First-principles data

Q: What does DFT-r2SCAN give for MnO6Sc2Ti (R3, rhombohedral)?
A: The E_form is -3.35 eV per atom.

Task: estimate the HISS result for MAX-phase InNZr2 ((0001)-plane biaxial strain: -1.6%).
Answer: calculated band gap E_g 0.00 eV

Q: What does HSEsol give for a sheet of InCl3 (on the lattice of InBr3)?
A: The EA is 4.51 eV.

Task: estimate the HLE16 result for MgHgS2 (P21/m) (remark: doubtful).
Answer: directional harmonic mean hole mass ⟨1/m_h*⟩⁻¹ 0.830 m_e

Task: estimate the DD-RSH-CAM result for CsKI2O6 (Pm).
Answer: calculated band gap E_g 5.75 eV

Q: What does TASK give for C2Ge5Si4Sn3 (R3m, rhombohedral)?
A: The DOS within ~0.4 eV of E_F is 0.113 states/eV per atom.

Task: estimate the DFT-PBEsol result for Cd3SbBr3 (Pm-3m).
Answer: calculated band gap E_g 0.00 eV

Task: estimate the DFT-PBEsol result for ZnHgSi2P4 (I-4) (remark: doubtful).
Answer: average electron effective mass 0.30 m_e

Task: estimate the LC-ωPBE result for Na2Li2SrP2 (R-3m).
Answer: calculated minimum direct band gap 6.471 eV

Q: What does TPSS give for MoN4Ta2W (P3m1, trigonal) (at p = 2 GPa)?
A: The DOS within ~0.2 eV of E_F is 0.302 states/eV per atom.

Task: estimate the DFT-HSE06 result for Fe2Co3Mn4 (C2/m) (on the lattice of Fe2Co3Pt4).
Answer: calculated band gap E_g 0.00 eV

Task: estimate the DFT-r2SCAN result for Ba2Na2O2S4U (P-1, triclinic) ((001)-plane biaxial strain: +3%) (remark: without LO-TO splitting).
Answer: highest phonon wavenumber at q = 0 (without LO–TO splitting) 668 cm^-1

Q: What does RPA@r2SCAN give for BaNbP2 (R-3m, rhombohedral)?
A: The E_form is -0.88 eV per atom.

Q: What does DFT-r2SCAN give for C4HfSi2Ti (P3m1, trigonal)?
A: The directional harmonic mean hole mass ⟨1/m_h*⟩⁻¹ is 1.363 m_e and the median energy of optical transitions is 4.242 eV.

Q: What does r2SCAN+D3(BJ) give for S2SnZn (P3m1, trigonal)?
A: The single-crystal elastic constant C33 is 39.37 GPa, the single-crystal elastic constant C44 is 13.17 GPa and the Poisson's ratio (Hill) is 0.247.

Q: What does vdW-DF-cx give for Ge2SiTi3V2Zr (Amm2, orthorhombic) (remark: doubtful: the average over energy may be far from the value at the Fermi level itself, and can even change the other way)?
A: The DOS within ~0.2 eV of E_F is 0.501 states/eV per atom.

Task: estimate the rVV10 result for OS2Sc2 (P4/nmm, tetragonal).
Answer: single-crystal elastic constant C33 142.7 GPa, single-crystal elastic constant C44 8.85 GPa and Poisson's ratio (Hill) 0.353

Task: estimate the DFT-PBEsol result for FeNi2PdPt4 (Pm, monoclinic) (cell parameters taken from FeCo4Ni2Pd).
Answer: calculated band gap E_g 0.00 eV

Q: What does SevenNet-l3i5 (machine-learned potential) give for Ag5Ti (Cmmm, orthorhombic)?
A: The Hill shear modulus is 27.47 GPa, the Hill-averaged Young's modulus is 75.52 GPa, the Poisson's ratio (Hill) is 0.374, the v_L (polycrystal) is 3.877 km/s, the transverse elastic wave velocity in the polycrystal is 1.737 km/s and the Debye characteristic temperature from elastic data is 223.2 K.

Task: estimate the DFT-PBEsol result for Hf2Pd3Au4 (C2/m) (+0.8% uniaxial strain along [010]).
Answer: volume 16.6 Å³/atom

Task: estimate the DFT-r2SCAN result for MnCo2Cu4Pt (Fmm2) (on the lattice of MnCo2Ni4Pt).
Answer: DOS within ~0.2 eV of E_F 0.492 states/eV per atom, degree of spin polarisation around E_F -40.61 % and largest local magnetic moment (spin contribution) 3.777 μB

Q: What does DFT-PBEsol give for AlCoNb (P6_3/mmc, hexagonal)?
A: The single-crystal elastic constant C33 is 331.6 GPa, the single-crystal elastic constant C44 is 70.77 GPa, the Poisson's ratio (Hill) is 0.348, the v_L (polycrystal) is 6.252 km/s, the transverse elastic wave velocity in the polycrystal is 3.020 km/s and the Debye characteristic temperature from elastic data is 420.1 K.

Task: estimate the SCAN+rVV10 result for Cr2Cu2S5Sr2Te (Pm, monoclinic).
Answer: calculated band gap E_g 0.61 eV

Q: What does DFT-HSE06 give for Ag6AlCd (P4/mmm, tetragonal) (remark: doubtful: the cells may differ in a second way, such as a distortion that only some of them made, so their differences needn't come from the stated change)?
A: The frequency of the lowest Γ-point optical mode (negative values denote imaginary frequencies) is 76.28 cm^-1.

Task: estimate the DFT-HSE06 result for Cd3HgS4 (Pmm2, orthorhombic).
Answer: a 4.177 Å, unit cell dimension b 8.349 Å, lattice parameter c 5.896 Å, theoretical density 5.379 g/cm^3 and mean nearest-neighbour (NN) spacing 2.553 Å

Task: estimate the GW (G0W0 from r2SCAN) result for F3P (Ama2, orthorhombic) ((100)-plane biaxial strain: -0.75%).
Answer: calculated minimum direct band gap 10.55 eV

Task: estimate the DFT-r2SCAN result for AuNi2Sn (F-43m, cubic) (cell parameters taken from Ni2CuSn).
Answer: calculated band gap E_g 0.00 eV

Measurements on S2Si (Ibam) find a formation enthalpy of -250.6 kJ/mol, or -0.8658 eV/atom (298 K).
Task: estimate the HSE06+D3(BJ) result for S2Si (P6_3/mmc, hexagonal) (remark: doubtful: it includes the strain energy of another functional's geometry).
Answer: E_form -0.28 eV per atom

Task: estimate the r2SCAN+D3(BJ) result for CF2OS (P21/c).
Answer: total (electronic + ionic) dielectric constant 3.0

Task: estimate the HISS result for Au3Co3Mn2 (Pmmm, orthorhombic) (cell parameters taken from Mn2Pd3Au3) (remark: doubtful: the cell isn't fully relaxed).
Answer: DOS within ~0.2 eV of E_F 0.357 states/eV per atom, degree of spin polarisation around E_F -35.33 % and largest local magnetic moment (spin contribution) 4.430 μB

Task: estimate the MACE-MPA-0 (machine-learned potential) result for Mg3Ru2Ti3 (P-62m, hexagonal) (remark: without LO-TO splitting).
Answer: highest phonon wavenumber at q = 0 (without LO–TO splitting) 307 cm^-1

Q: What does HISS give for AsMnNb (P-62m, hexagonal) (remark: not the ground state)?
A: The total magnetic moment per atom is 1.27 μ_B/atom.